Formula & Space group & Case & Method & Lowest optical phonon at Γ (negative if imaginary) by a learned potential [cm⁻¹] & Highest phonon at Γ without the LO shift by a learned potential [cm⁻¹] & Lowest phonon among the waves that double the cell (negative if imaginary) by a learned potential [cm⁻¹] & Most imaginary phonon (negative, or 0 if there is none) by a learned potential [cm⁻¹] & Top of the phonon spectrum by a learned potential [cm⁻¹] \\
\hline
GdWH9 & P-6m2, no. 187 & element: H & a learned potential, harmonic, on a structure that the potential relaxed and DFT didn't & -295 & 2219 & -283 & -295 & 2219 \\
Sr2PtTl4In4 & P4/mmm, no. 123 & - & a learned potential, harmonic, on a structure that the potential relaxed and DFT didn't & 33 & 162 & -21 & -21 & 167 \\